Simulation summary

Zr6C2N (space group P42/mnm), (101) surface, 9.5 Å film
functional: PBEsol
average DOS within approximately ±0.2 eV of the Fermi level: 0.762 states/eV per atom

Ni2CuAl3 (space group P4/mmm), (110) surface, 6.1 Å film
functional: mTASK
average DOS within approximately ±0.2 eV of the Fermi level: 0.363 states/eV per atom

SrGa4O7 (space group Pmn21), neutral Sr interstitial, 48-atom cell, from the pure elements
functional: r²SCAN
E_f: -0.09 eV

AgLi2AsS4 (space group I-42m), (100) surface, slab thickness = 13.9 Å
functional: r²SCAN
specific surface energy: 0.51 J/m2

Al5CuPtSr (space group Imm2), (010) surface, slab thickness = 10.9 Å
functional: r²SCAN
average DOS within approximately ±0.2 eV of the Fermi level: 0.351 states/eV per atom

Au2Mg2Ba (space group I4/mmm), point defect Au_i^{0}, 25-atom supercell, elemental reference states
functional: PBEsol
E_f: 0.77 eV

RhRuNbSc (space group F-43m), (110) surface, slab thickness = 13.4 Å
functional: r²SCAN
remark: doubtful
average DOS within approximately ±0.2 eV of the Fermi level: 0.715 states/eV per atom

CaSiN2 (space group I-42d), (110) surface, slab thickness = 9.2 Å
functional: LDA
conduction band minimum below the vacuum level: 1.52 eV

GaIn2N3 (space group Imm2)
functional: PBEsol
remark: doubtful: it relaxed to a cell whose proportions differ from the given one's by over 8%
mean atomic volume: 14.0 A^3/atom

ordered Ga0.875Al0.125Sb (space group Pmm2), point defect Va_Ga^{0} (site 1 of 5), cell size N_atoms = 32
functional: HSE06
calculated maximum gap around the Fermi energy: 0.618 eV
calculated ε(lowest unoccupied) − ε(highest occupied): 0.000 eV

Mo2TiHfN4 (space group C2/m), (010) surface, slab thickness = 5.8 Å
functional: PBEsol
work function φ: 3.20 eV

ordered Sn0.5Ge2.5C (space group P1)
functional: GFN1-xTB (tight binding)
average DOS within approximately ±0.4 eV of the Fermi level: 0.061 states/eV per atom

YbIr, (110) film, about 12 Å thick, with Pd for the outermost Ir
functional: LDA
average DOS within approximately ±0.2 eV of the Fermi level: 4.957 states/eV per atom

SnPO3F (space group P21/c), isolated sheet, 1 ML
functional: vdW-DF-cx
energy of cleavage: 0.46 J/m2

Sn2ZrHfO8 (space group Pm), point defect Zr_Sn^{0} (site 1 of 2), 24-atom supercell, elemental reference states
functional: LDA
remark: doubtful: it includes the strain energy of another functional's geometry
E_f: -5.88 eV

Nb2Ta, slab cut parallel to the (001) plane, thickness ≈ 10 Å, Hf substituted for the outermost Nb
functional: PBEsol
mean nearest-neighbour distance: 2.834 Å
height difference Δz between the highest and lowest atoms: 8.269 Å
distance from a substituted site to the nearest host atom in the film: 2.860 Å

NbZrTe4 (space group C2/m), point defect Va_Nb^{0}, cell size N_atoms = 36
functional: HSE06+D3(BJ)
average DOS within approximately ±0.4 eV of the Fermi level: 0.377 states/eV per atom

KNa2ScBr6 (space group R3), neutral Na vacancy (site 2 of 2), 40-atom cell
functional: vdW-DF-C09
calculated maximum gap around the Fermi energy: 3.296 eV
calculated ε(lowest unoccupied) − ε(highest occupied): 0.000 eV

LiAlPb2O6 (space group R3), neutral Pb vacancy (site 1 of 2), 40-atom cell
functional: LDA
total spin moment m_s of the cell: 4 μ_B
largest on-site spin moment: 0.698 μ_B

Nb2TaSi2 (space group P4/mbm)
functional: PET-OMAD-S (machine-learned potential)
Voigt–Reuss–Hill shear modulus: 100.5 GPa
VRH Young's modulus: 254.8 GPa
single-crystal elastic constant C11: 324.0 GPa
single-crystal elastic constant C12: 128.8 GPa
single-crystal elastic constant C13: 123.6 GPa
single-crystal elastic constant C33: 260.6 GPa

Ta2ZnO6 (space group P42/mnm), point defect S_O (site 1 of 2), 8.33% S doping
functional: DD-PBE0+SOC
calculated maximum gap around the Fermi energy: 3.856 eV
calculated ε(lowest unoccupied) − ε(highest occupied): 3.856 eV
lab value: undoped Ta2ZnO6 (Pbcn): band gap = 4.36 eV

AlWTaTi, slab cut parallel to the (110) plane, thickness ≈ 12 Å, Ag substituted for the outermost Al
functional: SOGGA
average DOS within approximately ±0.2 eV of the Fermi level: 0.730 states/eV per atom

AlNaF4 (space group Cmcm), (110) surface, slab thickness = 10.6 Å
functional: PBEsol
VBM depth below vacuum: 8.05 eV

Pb2UTeO8 (space group P21/c), point defect Va_O^{0} (site 2 of 4), cell size N_atoms = 24
functional: HSE06
calculated maximum gap around the Fermi energy: 2.587 eV
calculated ε(lowest unoccupied) − ε(highest occupied): 2.587 eV

CoMnGe (space group P31m), point defect Va_Ge^{0} (next to 6 Co and 3 Mn), cell size N_atoms = 27
functional: PBEsol+DMFT
largest local d moment surviving at long times in the paramagnet: 3.117 μ_B
instantaneous d-shell moment (maximum over sites): 3.361 μ_B

Mo3Nb2S7Se3 (space group Cm), point defect Nb_Mo^{0} (next to 3 S and 3 Se), cell size N_atoms = 45
functional: r²SCAN+D3(BJ)
remark: doubtful: the average over energy may be far from the value at the Fermi level itself, and can even change the other way
average DOS within approximately ±0.4 eV of the Fermi level: 0.324 states/eV per atom

InCuNi2 (space group I4/mmm)
functional: PBEsol
remark: without LO-TO splitting
highest phonon wavenumber at q = 0 (without LO–TO splitting): 252 cm-1

Ag2ScY3 (space group P4/mmm), (101) surface, slab thickness = 13.6 Å
functional: r²SCAN+D3(BJ)-ATM
average DOS within approximately ±0.2 eV of the Fermi level: 1.037 states/eV per atom

Cu3AgHg2Si2S8 (space group P1)
functional: r²SCAN
remark: doubtful
hole effective mass (harmonic mean over directions): 0.588 mₑ

CdBaOS (space group P63mc), (11-20) surface, slab thickness = 10.4 Å
functional: r²SCAN
conduction band minimum below the vacuum level: 2.25 eV

Ni2ZnBa3O6 (space group C2)
functional: HSE06
crystal density: 5.731 g/cm³
mean nearest-neighbour distance: 2.105 Å
unit-cell edge length a: 10.03 Å
lattice constant b: 5.897 Å
lattice parameter c: 6.768 Å
β (conventional cell): 90.81 degrees

NiIr2O6 (space group P42/mnm), (001) surface, slab thickness = 18.5 Å
functional: PBEsol
remark: doubtful
degree of spin polarisation around E_F: 4.62 %